IrP2 in #14 | r2SCAN | closest P–P contact distance 2.22 Å | closest Ir–P contact distance 2.33 Å
ScZr3Rh12 in #123 | r2SCAN | DOS at the Fermi level 0.87 per eV per atom
HfTeSe in #12 | r2SCAN+rVV10 | elastic constant C46 -12.3 GPa
RbIBr4 in C2/c | r2SCAN+rVV10 | E_hull 0.0 meV atom⁻¹ | E_coh 2.11 eV/atom | theoretical density 4.16 g/cm3 | formation energy per atom including spin-orbit coupling -0.742 eV/atom